compound & symmetry & functional & result \\
\hline
TaRh$_6$Sn & P4/mmm, tetragonal & r2SCAN & mean atomic volume 14.8 Å³/atom \\
Pd$_5$Pt$_4$Zn$_4$ & I4/m, tetragonal & r2SCAN & DOS at the Fermi level (SOC included) 0.54 per eV per atom \\
La$_4$PtSi$_3$ & Pmm2, orthorhombic & r2SCAN & DOS at the Fermi level (SOC included) 0.61 per eV per atom; E$_{coh}$ with spin-orbit coupling 5.20 eV per atom \\
ZrRh$_3$Ga$_2$ & P-3m1, trigonal & r2SCAN & absorption cross section per particle volume (C$_{abs}$/V) for a small sphere immersed in water, 400 to 700 nm 11 μm²/μm³; absorption cross section per particle volume (C$_{abs}$/V) for a small sphere immersed in water, 700 to 1350 nm 5.5 μm²/μm³ \\
BaPt$_2$Cu & R-3m, rhombohedral & r2SCAN & barium 5d density of states at the Fermi energy per eV per barium atom 0.22; platinum 5d density of states at the Fermi energy per eV per platinum atom 0.60; copper 3d density of states at the Fermi energy per eV per copper atom 0.23 \\
Ta$_2$MoCr & P4/mmm, tetragonal & r2SCAN & real part of the dielectric constant at a wavelength of 633 nm 1.9; Im(ε) at 633 nm 19 \\
Hg$_2$ZnSe$_3$ & Cc, monoclinic & r2SCAN+rVV10 & Fermi-level density of states 0.002 per eV per atom \\
Rb$_3$Pb$_4$F$_{12}$ & Im-3, cubic & r2SCAN & Rb 4p orbital occupancy per atom 6.0; centroid of the occupied Rb 4p PDOS (E$_F$ = 0) -9.39 eV; Pb 6s orbital occupancy per atom 1.8; centroid of the occupied Pb 6s PDOS (E$_F$ = 0) -5.15 eV; Pb 6p orbital occupancy per atom 0.7; centroid of the occupied Pb 6p PDOS (E$_F$ = 0) -4.13 eV \\
BaLa$_8$Ir$_4$ & C2/m, monoclinic & r2SCAN & mean atomic volume 36.0 Å³/atom \\
HfAgIn & Pmmn, orthorhombic & r2SCAN & electric field gradient V$_{zz}$ at Hf -19.4 ×10²¹ V/m²; hafnium electric field gradient (EFG) asymmetry parameter 0.25; Hf quadrupolar coupling constant C$_Q$ (absolute value) 1577 MHz; highest-frequency Hf NQR line 336 MHz; electric field gradient V$_{zz}$ at Ag 2.24 ×10²¹ V/m²; silver electric field gradient (EFG) asymmetry parameter 0.18 \\
YBi$_2$O$_4$F & P4/mmm, tetragonal & r2SCAN & electron effective mass m$_n$* (density of states) 0.29 mₑ; effective DOS N$_c$ (T = 300 K) 3.9e+18 cm⁻³; energy separation between the two lowest conduction bands 3.03 eV; effective mass of holes 1.1 mₑ; valence-band density-of-states effective mass 4.0 mₑ; effective valence band density of states (300 K) 2e+20 cm⁻³ \\
Hf$_2$MoPt & Fm-3m, cubic & r2SCAN & mean atomic volume 17.8 Å³/atom \\
shandite-type Pd$_3$Pb$_2$S$_2$ & - & r2SCAN & average atomic basin volume of palladium from Bader analysis 18.0 Å3; average atomic basin volume of lead from Bader analysis 23.6 Å3; average atomic basin volume of sulfur from Bader analysis 22.2 Å3 \\
Sr2ClF3 & P-3m1 & r2SCAN & enthalpy of formation -3.86 eV per atom \\
Sc2Zr2O7 & C2/m & r2SCAN & enthalpy of formation -3.62 eV per atom \\
Sr$_2$Pt$_5$Si$_4$ & Fmmm, orthorhombic & r2SCAN & mean Bader effective charge Q$_B$ of Sr 1.45 e; mean Bader effective charge Q$_B$ of Pt -1.23 e; mean Bader effective charge Q$_B$ of Si 0.82 e \\
CeScS3 & Cmcm & r2SCAN & magnetic moment 0.20 Bohr magnetons per atom \\
Ag$_5$GeO$_4$ & P2$_1$/c, monoclinic & r2SCAN with spin–orbit coupling & r2SCAN band gap with spin-orbit coupling 0.95 eV \\
Ca$_2$Cu$_7$Ga$_3$ & P2/m, monoclinic & r2SCAN & Cu 3d orbital occupancy per atom 9.8; centroid of the occupied Cu 3d PDOS (E$_F$ = 0) -3.20 eV; Ga 4s orbital occupancy per atom 1.3; centroid of the occupied Ga 4s PDOS (E$_F$ = 0) -6.80 eV; Ga 4p orbital occupancy per atom 2.9; centroid of the occupied Ga 4p PDOS (E$_F$ = 0) -3.15 eV \\
NbOICl2 & C2 & r2SCAN+rVV10 & electric field gradient V$_{zz}$ at Nb -21.8 ×10²¹ V/m²; niobium electric field gradient (EFG) asymmetry parameter 0.21; Nb quadrupolar coupling constant C$_Q$ (absolute value) 169 MHz; highest-frequency Nb NQR line 28.0 MHz; electric field gradient V$_{zz}$ at O -1.69 ×10²¹ V/m²; oxygen electric field gradient (EFG) asymmetry parameter 0.59 \\
LiCm$_2$RuO$_6$ & P2$_1$/c, monoclinic & r2SCAN & electric field gradient V$_{zz}$ at Li -0.097 ×10²¹ V/m²; lithium electric field gradient (EFG) asymmetry parameter 0.56; Li quadrupolar coupling constant C$_Q$ (absolute value) 0.094 MHz; highest-frequency Li NQR line 0.049 MHz; electric field gradient V$_{zz}$ at Ru 1.57 ×10²¹ V/m²; ruthenium electric field gradient (EFG) asymmetry parameter 0.45 \\
Hf$_5$N$_4$ & I4/m, tetragonal & r2SCAN & elastic constant C$_{11}$ 430 GPa; elastic constant C$_{12}$ 134 GPa; elastic constant C$_{13}$ 166 GPa; elastic constant C$_{33}$ 381 GPa; elastic constant C$_{44}$ 121 GPa; elastic constant C$_{66}$ 154 GPa \\
TaNbMo & I4mm, tetragonal & r2SCAN & mean Bader effective charge Q$_B$ of Ta 0.24 e; mean Bader effective charge Q$_B$ of Nb 0.37 e; mean Bader effective charge Q$_B$ of Mo -0.61 e \\
La$_2$Pd$_4$Sn$_3$Bi & P-4m2, tetragonal & r2SCAN & Bi 6p orbital occupancy per atom 3.2; centroid of the occupied Bi 6p PDOS (E$_F$ = 0) -3.49 eV \\